Calculated properties

With r²SCAN, we obtain for Mo-substituted SnO2 (P42/mnm, Sn-site dopant fraction x = 4.17%, N_Mo = 1.1×10²¹ cm⁻³) (periodic dopants in the neutral charge state, lattice vectors of the r2SCAN-relaxed undoped host, spin-orbit effects omitted) (remark: not checked against measurements; dopant states pin the Fermi level, so the carrier count is an estimate) an electron–dopant scattering potential (rms matrix element × cell volume) for states 0.65 Å⁻¹ apart and 1.50 eV from the band edge of 52 eV Å³.
With TASK on r2SCAN geometries, we obtain for S-substituted SnO2 (P42/mnm, O-site dopant fraction x = 2.08%, N_S = 1.1×10²¹ cm⁻³) (periodic array of neutral dopants, at the undoped r2SCAN lattice, site symmetry m, no spin-orbit coupling) (remark: not checked against measurements; another form is close in energy, and other methods may prefer it) an electron–dopant scattering potential (rms matrix element × cell volume) for states 0.65 Å⁻¹ apart and 1.50 eV from the band edge of 23 eV Å³.
With TASK on r2SCAN geometries, we obtain for InAs (F-43m) at 6.25% P occupancy of the As site (1.1×10²¹ P atoms per cm³) (periodic doping, neutral charge state, lattice vectors held at pristine r2SCAN+rVV10 values, SOC off) (remark: not checked against measurements) an electron–dopant scattering potential (rms matrix element × cell volume) for states 1.03 Å⁻¹ apart and 1.19 eV from the band edge of 6 eV Å³.
With r²SCAN, we obtain for As-substituted 3C-SiC (F-43m) at a doping level of 1.8×10²¹ atoms/cm³ (3.7% of C lattice positions) (periodic dopants in the neutral charge state, lattice vectors of the r2SCAN-relaxed undoped host, spin-orbit effects omitted) (remark: not checked against measurements) an electron–dopant scattering potential (rms matrix element × cell volume) for states 0.96 Å⁻¹ apart and 0.89 eV from the band edge of 71 eV Å³.
Calculations on In2O3 (Ia-3) with Y on 3.12% of the In sites (9.5×10²⁰ cm⁻³) (periodic array of neutral dopants, site beside 6 O, at the undoped r2SCAN lattice, site symmetry 2, no spin-orbit coupling) with HSE06 on r2SCAN geometries (remark: not checked against measurements; another form is close in energy, and other methods may prefer it) yield an electron–dopant scattering potential (rms matrix element × cell volume) for states 0.62 Å⁻¹ apart and 1.21 eV from the band edge of 51 eV Å³.
Calculations on heavily P-doped 4H-SiC (P6_3mc) with 2.78% substitution on the C sublattice (1.3×10²¹ cm⁻³) (periodic neutral impurity centers of 3m symmetry, hexagonal site with a first shell of 4 Si, pristine r2SCAN lattice vectors, non-SOC calculation) with TASK on r2SCAN geometries (remark: not checked against measurements; another form is close in energy, and other methods may prefer it) yield an electron–dopant scattering potential (rms matrix element × cell volume) for states 0.79 Å⁻¹ apart and 0.40 eV from the band edge of 50 eV Å³.
With r²SCAN, we obtain for P-4m2 Si3Ge containing P_Si substitutional defects at 7.5×10²⁰ cm⁻³ (2.08% of all Si sites) (ordered alloy, periodic array of neutral dopants, site beside 4 Si, at the undoped r2SCAN lattice, site symmetry -42m, no spin-orbit coupling) (remark: not checked against measurements; another form is close in energy, and other methods may prefer it) an electron–dopant scattering potential (rms matrix element × cell volume) for states 0.57 Å⁻¹ apart and 0.21 eV from the band edge of 18 eV Å³.
Calculations on InGaZnO4 (space group R3m) doped with 3.1×10²¹ cm⁻³ Be on 25% of the Zn sites (crystalline, separate Ga and Zn layers, periodic dopants (q = 0), undoped r2SCAN cell, w/o SOC) with LAK on r2SCAN geometries (remark: not checked against measurements) yield an electron–dopant scattering potential (rms matrix element × cell volume) for states 1.12 Å⁻¹ apart and 2.69 eV from the band edge of 20 eV Å³.
With HSE06 on r2SCAN geometries, we obtain for ZnO (hexagonal, P63mc) with 6.25% In occupancy on the Zn site (2.6×10²¹ cm⁻³) (periodic dopants in the neutral charge state, lattice vectors of the r2SCAN-relaxed undoped host, spin-orbit effects omitted) (remark: not checked against measurements) an electron–dopant scattering potential (rms matrix element × cell volume) for states 0.60 Å⁻¹ apart and 1.05 eV from the band edge of 120 eV Å³.
With r²SCAN, we obtain for tellurium-doped InP (F-43m) with a dopant concentration of 6.1×10²⁰ atoms/cm³ (3.12% of the phosphorus replaced) (periodic doping, neutral charge state, lattice vectors held at pristine r2SCAN+rVV10 values, SOC off) (remark: not checked against measurements) an electron–dopant scattering potential (rms matrix element × cell volume) for states 0.93 Å⁻¹ apart and 0.90 eV from the band edge of 53 eV Å³.
Calculations on GaN (hexagonal, P63mc) with 2.78% S occupancy on the N site (1.2×10²¹ cm⁻³) (periodic dopants in the neutral charge state, lattice vectors of the r2SCAN-relaxed undoped host, spin-orbit effects omitted) with r²SCAN (remark: not checked against measurements) yield an electron–dopant scattering potential (rms matrix element × cell volume) for states 0.61 Å⁻¹ apart and 1.21 eV from the band edge of 36 eV Å³.
With LAK on r2SCAN geometries, we obtain for crystalline Si3Ge (P-4m2) with 2.5×10²⁰ cm⁻³ of Sb impurities at 2.08% Ge-site occupancy (neutral dopants arranged periodically in an ordered alloy, fixed undoped r2SCAN cell, without spin-orbit interaction) (remark: not checked against measurements) an electron–dopant scattering potential (rms matrix element × cell volume) for states 0.38 Å⁻¹ apart and 0.18 eV from the band edge of 16 eV Å³.
With HSE06 on r2SCAN+rVV10 geometries, we obtain for 2H-WS2:Br (P63/mmc, 6.25% S-site substitution, [Br] = 2.3×10²¹ cm⁻³) (layered bulk, neutral dopants in a periodic supercell, undoped r2SCAN+rVV10 lattice parameters, without SOC) (remark: not checked against measurements) an electron–dopant scattering potential (rms matrix element × cell volume) for states 1.14 Å⁻¹ apart and 0.01 eV from the band edge of 58 eV Å³.
With LAK on r2SCAN geometries, we obtain for 4H-SiC (P63mc) with As on 0.781% of the Si sites (3.8×10²⁰ cm⁻³) (periodic array of neutral dopants, site beside 4 C (quasi-cubic), at the undoped r2SCAN lattice, site symmetry 3m, no spin-orbit coupling) (remark: not checked against measurements; another form is close in energy, and other methods may prefer it) an electron–dopant scattering potential (rms matrix element × cell volume) for states 1.18 Å⁻¹ apart and 0.00 eV from the band edge of 18 eV Å³.
Calculations on InP (F-43m) at 6.25% Te occupancy of the P site (1.2×10²¹ Te atoms per cm³) (periodic doping, neutral charge state, lattice vectors held at pristine r2SCAN+rVV10 values, SOC off) with r²SCAN (remark: not checked against measurements) yield an electron–dopant scattering potential (rms matrix element × cell volume) for states 1.07 Å⁻¹ apart and 0.81 eV from the band edge of 16 eV Å³.
Calculations on heavily nitrogen-doped 3C-SiC (F-43m) with 0.926% silicon-site substitution (4.5×10²⁰ cm⁻³) (periodic impurity array (q = 0), undoped r2SCAN latt. params., site sym. 3m, w/o SOC) with LAK on r2SCAN geometries (remark: not checked against measurements) yield an electron–dopant scattering potential (rms matrix element × cell volume) for states 1.44 Å⁻¹ apart and 0.00 eV from the band edge of 37 eV Å³.
With r²SCAN, we obtain for ZnO (hexagonal, P63mc) with 6.25% Zr occupancy on the Zn site (2.6×10²¹ cm⁻³) (periodic dopants in the neutral charge state, lattice vectors of the r2SCAN-relaxed undoped host, spin-orbit effects omitted) (remark: not checked against measurements) an electron–dopant scattering potential (rms matrix element × cell volume) for states 0.60 Å⁻¹ apart and 1.05 eV from the band edge of 16 eV Å³.
Calculations on InGaZnO4 (R3m) with F on 6.25% of the O sites (3.1×10²¹ cm⁻³) (crystal with Ga and Zn in separate layers, periodic array of neutral dopants, site beside 1 Ga and 3 Zn, at the undoped r2SCAN lattice, site symmetry 3m, no spin-orbit coupling) with TASK on r2SCAN geometries (remark: not checked against measurements; another form is close in energy, and other methods may prefer it) yield an electron–dopant scattering potential (rms matrix element × cell volume) for states 1.12 Å⁻¹ apart and 2.69 eV from the band edge of 33 eV Å³.
With LAK on r2SCAN geometries, we obtain for Si (Fd-3m) with C on 3.12% of the Si sites (1.5×10²¹ cm⁻³) (periodic array of neutral dopants, at the undoped r2SCAN lattice, no spin-orbit coupling) (remark: not checked against measurements) an electron–dopant scattering potential (rms matrix element × cell volume) for states 1.15 Å⁻¹ apart and 0.13 eV from the band edge of 21 eV Å³.
With r²SCAN, we obtain for heavily bismuth-doped 3C-SiC (F-43m) with 1.56% carbon-site substitution (7.6×10²⁰ cm⁻³) (periodic dopants in the neutral charge state, lattice vectors of the r2SCAN-relaxed undoped host, spin-orbit effects omitted) (remark: not checked against measurements) an electron–dopant scattering potential (rms matrix element × cell volume) for states 1.44 Å⁻¹ apart and 0.00 eV from the band edge of 190 eV Å³.
With TASK on r2SCAN geometries, we obtain for β-Ga2O3 (C2/m) with In on 1.67% of the Ga sites (6.3×10²⁰ cm⁻³) (periodic array of neutral dopants, site beside 6 O, at the undoped r2SCAN lattice, no spin-orbit coupling) (remark: not checked against measurements) an electron–dopant scattering potential (rms matrix element × cell volume) for states 0.56 Å⁻¹ apart and 0.92 eV from the band edge of 26 eV Å³.
With LAK on r2SCAN geometries, we obtain for ZnO (hexagonal, P63mc) with 2.78% In occupancy on the Zn site (1.2×10²¹ cm⁻³) (periodic dopants in the neutral charge state, lattice vectors of the r2SCAN-relaxed undoped host, spin-orbit effects omitted) (remark: not checked against measurements) an electron–dopant scattering potential (rms matrix element × cell volume) for states 0.60 Å⁻¹ apart and 1.05 eV from the band edge of 100 eV Å³.
With TASK on r2SCAN geometries, we obtain for hexagonal GaN (P63mc) in which Sn substitutes for 1.39% of the Ga (dopant concentration 6.1×10²⁰ cm⁻³) (periodic dopants in the neutral charge state, lattice vectors of the r2SCAN-relaxed undoped host, spin-orbit effects omitted) (remark: not checked against measurements) an electron–dopant scattering potential (rms matrix element × cell volume) for states 0.40 Å⁻¹ apart and 0.65 eV from the band edge of 210 eV Å³.
With TASK on r2SCAN geometries, we obtain for 3C-SiC (F-43m) with Sn on 1.56% of the C sites (7.6×10²⁰ cm⁻³) (periodic array of neutral dopants, at the undoped r2SCAN lattice, no spin-orbit coupling) (remark: not checked against measurements) an electron–dopant scattering potential (rms matrix element × cell volume) for states 1.44 Å⁻¹ apart and 0.00 eV from the band edge of 110 eV Å³.